Calculated properties

At the HSE level, Li2MgCdSb2 in P-4m2 shows an E_form of -0.6 eV per atom.

At the r²SCAN level, AlMn5Ni6 in Immm, no. 71 (remark: without LO-TO splitting) shows a highest Γ-point phonon frequency of 318 1/cm.

According to PET-OMat-S (machine-learned potential), TiRhCoCd in F-43m has an E_form of -0.3 eV per atom.

According to PET-OMat-S (machine-learned potential), ZrMoVN3 in Imm2 (remark: without LO-TO splitting) has a highest Γ-point phonon frequency of 789 1/cm.

According to GGA-PBEsol, Cd3MgS2Se2 in Cmmm, no. 65 has an average volume per atom of 21 Å3/atom.

At the GGA-PBEsol level, AsBIn2P2 in Cm, no. 8 shows an average volume per atom of 21 Å3/atom.

At the vdW-DF3-opt2 level, Ge3Ir2RhSc3 in Amm2, no. 38 shows a near-Fermi-level density of states (DOS, window half-width ≈ 0.2 eV) of 0.341 states/eV per atom.

According to HSE, O4Pb2Ti in I4/mmm, no. 139 (lattice parameters set to Ca2TiO4 values) (remark: doubtful) has an effective mass of electrons of 0.64 m₀.